{"formula": "Bi4Cu4O32SW7", "sg": "P1, no. 1", "xc": "r2SCAN", "remark": "the magnetic order is undecided", "net magnetic moment [μB per atom]": 0.04}
{"formula": "Cs2Se3", "sg": "Cmc21, no. 36", "xc": "r2SCAN+rVV10", "net magnetic moment [μB per atom]": 0.00}
{"formula": "Pt9Ag17Sb", "sg": "R3m", "xc": "r2SCAN", "net magnetic moment [μB per atom]": 0.00}
{"formula": "Mg7O64SrZn56", "sg": "Cm, no. 8", "xc": "r2SCAN", "net magnetic moment [μB per atom]": 0.00}
{"formula": "Bi7CuSb24Se48", "sg": "Cm, no. 8", "xc": "r2SCAN+rVV10", "remark": "the magnetic order is undecided", "net magnetic moment [μB per atom]": 0.00}
{"formula": "Ti4CN", "sg": "R-3m", "xc": "r2SCAN", "net magnetic moment [μB per atom]": 0.00}
{"formula": "In4S2Se3", "sg": "C2/m, no. 12", "xc": "r2SCANh", "net magnetic moment [μB per atom]": 0.00}
{"formula": "C15 CaPt2", "xc": "r2SCAN", "net magnetic moment [μB per atom]": 0.00}
{"formula": "GeMoO4", "sg": "I41md", "xc": "HSE06", "remark": "the magnetic order is undecided", "net magnetic moment [μB per atom]": 0.33}
{"formula": "WC-type hafnium monosulfide", "xc": "r2SCAN", "net magnetic moment [μB per atom]": 0.00}
{"formula": "stillwellite-(Ce) (BCeO5Si)", "xc": "r2SCAN", "remark": "the magnetic order is undecided", "net magnetic moment [μB per atom]": 0.12}
{"formula": "NbNi6Zr", "sg": "P4/mmm, no. 123", "xc": "r2SCAN", "net magnetic moment [μB per atom]": 0.11}
{"formula": "B2MnW", "sg": "Amm2, no. 38", "xc": "r2SCAN", "net magnetic moment [μB per atom]": 0.00}
{"formula": "Ga7LiSr2", "sg": "P-4m2, no. 115", "xc": "r2SCAN", "net magnetic moment [μB per atom]": 0.00}
{"formula": "CuPdSr", "sg": "Imma, no. 74", "xc": "r2SCAN", "net magnetic moment [μB per atom]": 0.00}
{"formula": "Cu3Mn3Te8", "sg": "R-3m, no. 166", "xc": "r2SCAN+rVV10", "net magnetic moment [μB per atom]": 0.72}